Simulation summary

Within r2SCAN meta-GGA, Na2CdSiO4 (I-42m) is found to have a shear modulus of 31 GPa and a Young's modulus of elasticity of 82 GPa.